{"compound": "RbThSe₂F", "space_group": "P2₁/m, no. 11", "method": "r2SCAN+SOC", "valence spin splitting [meV]": 0.00, "valence spin splitting coefficient α [eV Å]": 0.00, "conduction spin splitting [meV]": 0.00, "conduction spin splitting coefficient α [eV Å]": 0.00}